{"compound": "Zr(NEtMe)4 adsorbed on bare Ru(0001)", "system": "undissociated, 0.63 molecules/nm²", "method": "r2SCAN+rVV10", "remark": "this method missed its lab check", "adsorption energy (negative if bound) [eV]": -4.16}
{"compound": "underdense amorphous InGaZnO4 of density 5.24 g/cm³", "system": "O atom (bonded to 1 In, 1 Ga and 1 Zn; 3.40 Å from the defect) at an O vacancy holding one H (charge -1; as H on metal; the missing O was bonded to 2 In and 1 Zn; nearest metals In at 1.6 Å, In at 1.8 Å, Zn at 2.2 Å, Zn at 2.6 Å and In at 3.4 Å)", "method": "r2SCAN", "remark": "not checked against measurements; a learned potential made the glass; metals trap two of the electrons, and in HSE06 such forms are almost never as stable as charge +1; without the cell's charged background, about 0.2 eV higher per unit of positive charge; with the core hole its sign may differ", "initial-state O 1s binding-energy shift (relative to its element's mean in the defect-free film) [eV]": -0.51, "initial-state O 1s binding-energy shift (relative to the same atom without the defect) [eV]": 0.30}
{"compound": "amorphous SiOCN with 11 at.% H (Si40O40N18C10H14 model)", "system": "reaction Si-C + H2 → Si-H + H-C of one molecule with one Si-C bond, at one 1.84 Å bond picked as typical, with the attacked Si bonded to 1 O, 2 N and 1 C, and the leaving C to 2 H and 2 Si at angles of 106°, 113° and 114° to the bond, at the transition state", "method": "r2SCAN+rVV10", "remark": "the glass is a bond-switching model; other bonds change too", "Bader charge of the attacked Si [e]": 3.10, "Bader charge of the leaving C [e]": -1.14, "Bader charge of the molecule's attacking H [e]": -0.62, "Bader charge of the transferred H [e]": 0.12}
{"compound": "GaAs (F-43m) with S on 6.25% of the As sites (1.4×10²¹ cm⁻³)", "system": "periodic array of neutral dopants, at the undoped r2SCAN lattice, no spin-orbit coupling", "method": "LAK on r2SCAN geometries", "remark": "not checked against measurements; the sampled k-points may miss some valleys", "Fermi level above the conduction band edge (undoped host with as many electrons in jellium) [eV]": 0.697}
{"compound": "hydroxylated (-111) surface of monoclinic ZrO2, with 4.5 bridging OH groups per nm²", "system": "reaction [C6H5N]H* + HfCl4 → [C6H5N]HfCl3* + HCl at a full inhibitor layer of aniline (bound by aniline + OH* → C6H6N* + H2O; 2.3 per nm²), surface cell area 1.33 nm²", "method": "optB88-vdW//r2SCAN+rVV10", "remark": "not checked against measurements; a higher saddle may lie on the way; from a constrained structure, not a true saddle; the true top may be higher", "transition-state energy (relative to the separated reactants) [eV]": -0.35, "activation barrier (from the adsorbed state) [eV]": 1.12}
{"compound": "a-InGaZnO (In:Ga:Zn = 1:2:1)", "system": "Ga atom (bonded to 4 O; 3.87 Å from the defect) at an O vacancy (charge 0; the missing O was bonded to 1 In and 2 Ga; nearest metals Ga at 1.4 Å, In at 1.7 Å, Ga at 2.9 Å, Zn at 3.3 Å and Ga at 3.4 Å)", "method": "LAK on r2SCAN geometries", "remark": "such values missed their lab check; a learned potential made the glass", "quadrupole coupling C_Q of ⁷¹Ga [MHz]": -35.8}
{"compound": "clean (110)-oriented RuAl surface", "system": "C atom (in C4H10AlO; bonded to 3 H and Al) of reacted AlMe2(OiPr) (split into C4H10AlO (on Al and Ru) and CH3 (on Ru)), at a coverage of 1.00/nm²", "method": "r2SCAN on r2SCAN+rVV10 geometries", "remark": "other products may be lower", "Bader charge of C (ground state) [e]": -0.68}
{"compound": "monoclinic gallia", "system": "migration of the Ag interstitial, path: the lowest for long-range travel along one line, charge +1", "method": "PBEsol", "remark": "not checked against measurements", "migration barrier [eV]": 0.14, "migration volume (positive if pressure raises the barrier) [Å³]": -0.2, "slope of the migration barrier with tensile biaxial strain in the (001) plane [meV/%]": -14, "slope of the migration barrier with tensile strain under uniaxial stress along [100] [meV/%]": -8}
{"compound": "non-crystalline HfSiO4", "system": "one H2 molecule, at the bottleneck of one simulation cell, within a ring of 3 Hf, 4 Si and 7 O, centered 1.95 Å from the nearest atom of the unperturbed glass, shortest contact H···O 2.09 Å", "method": "r2SCAN+rVV10", "remark": "not checked against measurements; a learned potential made the glass", "barrier to permeation (highest point of the easiest path through the glass, relative to the free gas) [eV]": 0.73, "barrier to diffusion (highest point of the easiest path through the glass, relative to the lowest site) [eV]": 1.02, "zero-point correction to the barrier to permeation [eV]": 0.14}
{"compound": "HfO2 in the monoclinic P21/c phase, Sc substituting on 3.12% of cation sites and H on 1.56% of anion sites", "system": "fully relaxed, single Hf31ScO63H SQS", "method": "PBEsol", "mean static permittivity (at fixed strain)": 18.0, "lowest principal static permittivity (at fixed strain)": 14.9, "middle principal static permittivity (at fixed strain)": 18.6, "highest principal static permittivity (at fixed strain)": 20.5}
{"compound": "Au (gold)", "space_group": "No. 225", "system": "Ti solute–vacancy exchange jump into a neighboring Au site, hop length 2.92 Å, hop vector (0, 0.5, 0.5) in units of the lattice vectors a, b, c", "method": "PBEsol + a wind-force scattering model", "remark": "the same calculation in r2SCAN missed its lab check; the functionals differ widely; not relaxed in its magnetic state", "electron-wind coefficient K, the wind's effective charge times the resistivity (negative if pushed along the electron flow) (current along the jump) [μΩ cm]": -381}
{"compound": "m-hafnium dioxide", "system": "Ta_Hf-C_O pair, net charge +3, oxygen site of coordination number 3, defect symmetry C1", "method": "PBEsol at r2SCAN's lattice", "remark": "the structure may be metastable in r2SCAN", "mean distance from C to 2 O neighbours (for the defect's C) [Å]": 1.507}
{"compound": "TiC (titanium(IV) carbide)", "space_group": "No. 225", "system": "hydrogen atoms randomly occupying carbon lattice sites, 24% of C sites, equivalent to 12.0 per 100 total lattice sites", "method": "r2SCAN on PBEsol geometries", "rough share of the projected density of states at the Fermi level (on Ti) [%]": 94, "rough share of the projected density of states at the Fermi level (on C) [%]": 6, "rough share of the projected density of states at the Fermi level (on H) [%]": 0.0}
{"compound": "Cu(100) with 1.0×10¹⁴ I/cm² on its terrace", "system": "etch step *CuI + *I → CuI2(g) (the Cu is an adatom, and takes I from the terrace), 1.01 nm² supercell", "method": "transition-state theory on r2SCAN+rVV10", "remark": "not checked against measurements; a higher saddle may lie on the way; the products lie above the transition state", "log10 of the rate constant of crossing the barrier in s⁻¹ (25 °C)": 9.4, "log10 of the rate constant of crossing the barrier in s⁻¹ (250 °C)": 10.6, "log10 of the rate constant of crossing the barrier in s⁻¹ (600 °C)": 11.2}
{"compound": "dissociation of gas-phase HfFCl⁺ into HfCl⁺ and F", "method": "ωB97M-V//ωB97X-D3(BJ)", "remark": "not checked against measurements; spin-contaminated", "dissociation energy at 0 K [eV]": 6.14}
{"compound": "amorphous InGaO_x (In/Ga = 3/1)", "system": "O atom (bonded to 4 In at 2.11 to 2.45 Å), non-defective cell, melt-quench realization 2", "method": "r2SCAN", "remark": "such values missed their lab check; a learned potential made the glass", "quadrupole coupling C_Q of ¹⁷O [MHz]": 2.54, "field-gradient asymmetry η": 0.38}
{"compound": "Si0.5Ge0.5(100)-(2×1), with one H on each dimer atom", "system": "reaction Ge-H* + Si2H6 → Ge-SiH2(SiH3)* + H2, 1.22 nm² cell", "method": "HSE06-D3(BJ)//r2SCAN+rVV10", "remark": "not checked against measurements; one random arrangement of the alloy", "reaction energy (from the separated reactants to the adsorbed products) [eV]": -0.67, "reaction energy (from the separated reactants to the separated products) [eV]": -0.63, "desorption energy of the gaseous product [eV]": 0.04}
{"compound": "product complex (PC) of SiCl3(CH2CH2CH3)(g) + Si(NH2)4(g) → SiCl2(NH2)(CH2CH2CH3)(g) + SiCl(NH2)3(g)", "system": "singlet; second reactant: a molecular model of an amino group; surface modeled: silicon nitride", "method": "ωB97X-D3(BJ)", "Si-Cl distance (bond that the reaction forms) [Å]": 2.07, "Si-Cl Mayer bond order (bond that the reaction forms)": 1.08}
{"compound": "clean TiN (100) facet", "system": "reaction iPrOH → OiPr* + H* (by O-H scission, with the H going to the surface's N; iPrOH = isopropanol), surface cell area 1.16 nm²", "method": "r2SCAN+rVV10", "remark": "this method missed its lab check on barriers", "transition-state energy (relative to the separated reactants) [eV]": -0.59}
{"compound": "Ge DB (Ge_2Si back-bonded) near SiO2/relaxed Si0.25Ge0.75(001)", "system": "z = 0.5 Å into Si0.25Ge0.75, with z = 0 at interface 2", "method": "HSE06", "remark": "one site in one model; this method failed its lab check on Si and SiC", "transition level above valence band of Si0.25Ge0.75 (0/-1) [eV]": 0.34, "transition level below conduction band of Si0.25Ge0.75 (0/-1) [eV]": 0.50, "transition level above valence band of amorphous SiO2 (0/-1) [eV]": 4.72, "transition level below conduction band of amorphous SiO2 (0/-1) [eV]": 2.76}
{"compound": "clean (100) surface of germanium with p(2×2) ordering of buckled dimers", "system": "Hf atom (in C6H18HfN3; bonded to 3 N, and to 2 Ge of the surface) of the adsorbed product of the step Hf(NMe2)4 → Hf(NMe2)3* + NMe2*, at a coverage of 0.78/nm²", "method": "PBEsol ΔSCF on r2SCAN+rVV10 geometries", "remark": "its lab check passed, but had no case like this; its calibration, in a metal, may not carry over; the product may have lower forms; less sure, as electrons probably drifted into a level that the hole pulls down; less sure for a transition metal in a compound", "core-level Hf 4f7/2 binding energy (from the vacuum level of the adsorbate-free surface, calibrated to one measured line) [eV]": 20.37}
{"compound": "Al (aluminium)", "space_group": "No. 225", "system": "aluminum divacancy", "method": "r2SCAN + transition-state theory with r2SCAN vibrations", "remark": "this method missed its lab check on diffusion in compounds, but not in pure metals", "log10 of the defect's own diffusion coefficient in cm²/s at 300 °C": -6.8}
{"compound": "surface reaction MoO2I2(ads) + Si(ads) → MoO2I(ads) + SiI(ads) on Mo(321)", "method": "r2SCAN+rVV10//rev-vdW-DF2", "remark": "this method puts whole depositions too far uphill", "reaction energy (each species adsorbed separately) [eV]": 2.25}
{"compound": "breaking of the Ge-O bond of GeH3-OH with HCl as the aqueous etchant", "system": "1 M pre-complexed etchant, +3 explicit H2O, associative route", "method": "r2SCAN-D4/SMD//B3LYP-D4", "remark": "this method missed its lab check", "Gibbs energy barrier at 25 °C (largest rise from the reactants or any minimum reached first) [kJ/mol]": 24.8, "log10 of the Eyring rate per bond in s⁻¹ (25 °C, 1 mol/L of preassociated etchant)": 8.4}